Simulation summary

Q: What does r²SCAN give for NiAs-type manganese monoselenide (P63/mmc, No. 194)?
A: The formation energy is -0.9 eV/atom.
In the lab, MnSe (Fm-3m) shows a formation enthalpy of -154.9 kJ/mol.

Q: What does r²SCAN give for BeB2C2 (Pmmn)?
A: The formation energy is -0.1 eV/atom.

Task: estimate the r²SCAN result for SrSi4O9 (Ama2, No. 40).
Answer: formation energy -3.1 eV/atom

Q: What does HSE06+D3 give for Cs2MgGeSe4 (I-42m)?
A: The formation energy is -1.1 eV/atom.

Q: What does r²SCAN give for Ta8SbS (P4mm, No. 99)?
A: The formation energy is -0.2 eV/atom.

Q: What does r²SCAN give for Ga4O5 (C2/m, No. 12)?
A: The formation energy is -1.8 eV/atom.

Q: What does r2SCANh give for Ca23PdSn4O32 (P2/m, No. 10)?
A: The formation energy is -2.9 eV/atom.

Q: What does r2SCAN+rVV10 give for Bi2NbO4Cl3 (P21/m)?
A: The formation energy is -1.9 eV/atom.

Task: estimate the r2SCAN+U result for Bi2NiO6 (P321, No. 150).
Answer: formation energy -1.0 eV/atom

Task: estimate the r2SCANh result for orthorhombic cadmium diphosphide.
Answer: formation energy -0.2 eV/atom

Q: What does r²SCAN give for PbMg8Hf7F48 (Fm-3m, No. 225)?
A: The formation energy is -3.9 eV/atom.

Task: estimate the r2SCAN+rVV10 result for Lu2Zr3S9 (R-3m, No. 166).
Answer: formation energy -2.0 eV/atom

Task: estimate the r²SCAN result for Zn2Sn3Ta2O13 (P-1, No. 2).
Answer: formation energy -2.2 eV/atom

Task: estimate the r²SCAN result for ZnBe4O5 (P21, No. 4).
Answer: formation energy -2.7 eV/atom

Q: What does GGA-PBEsol give for LiRhSn (Cmcm, No. 63)?
A: The formation energy is -0.5 eV/atom.

Task: estimate the r²SCAN result for U3Zr6C7N2 (P-31m, No. 162).
Answer: formation energy -1.0 eV/atom

Q: What does r2SCAN+rVV10 give for LaSbS3 (P21/c, No. 14)?
A: The formation energy is -1.4 eV/atom.

Q: What does r2SCAN+rVV10 give for Cs2LiSbBr6 (Fm-3m, No. 225)?
A: The formation energy is -1.5 eV/atom.

Q: What does r²SCAN give for Ba5NiBi2 (Pbam, No. 55)?
A: The formation energy is -0.7 eV/atom.

Task: estimate the r²SCAN result for Cs2CuNbTe4 (Fddd, No. 70).
Answer: formation energy -0.8 eV/atom

Q: What does r2SCAN+rVV10 give for Pd4Pt2Au3Bi (Imm2)?
A: The formation energy is -0.1 eV/atom.

Q: What does r²SCAN give for Sc3B4Br (R-3m, No. 166)?
A: The formation energy is -0.9 eV/atom.

Q: What does r²SCAN give for LaGa6 (P4/nbm, No. 125) (spin polarization neglected)?
A: The formation energy is -0.4 eV/atom.

Q: What does r²SCAN give for Co3NiPt4 (P4mm, No. 99)?
A: The formation energy is -0.1 eV/atom.

Q: What does HSE give for KCuZrSe3 (Cmcm)?
A: The formation energy is -1.3 eV/atom.

Q: What does r2SCAN+rVV10 give for KCuHfS3 (Cmcm, No. 63)?
A: The formation energy is -1.5 eV/atom.

Task: estimate the r²SCAN result for BeGaAl2GeN5 (Cmc21, No. 36).
Answer: formation energy -1.1 eV/atom

Task: estimate the HSE06+D3 result for Zn3Ga8O3N8HF (Pmn21, No. 31).
Answer: formation energy -1.0 eV/atom

Q: What does r²SCAN give for Ta3Si (Cmcm)?
A: The formation energy is -0.4 eV/atom.
In experiments on Ta3Si (P42/n), the formation enthalpy is -37 kcal/mol (298 K).

Q: What does r²SCAN give for Pb8Cr7PoO32 (P1, No. 1)?
A: The formation energy is -1.6 eV/atom.

Task: estimate the r²SCAN result for GdCuMg14Se16 (Fmm2, No. 42).
Answer: formation energy -1.4 eV/atom

Q: What does r2SCAN+U give for HgNi15TiSi7O32 (Cm, No. 8)?
A: The formation energy is -2.0 eV/atom.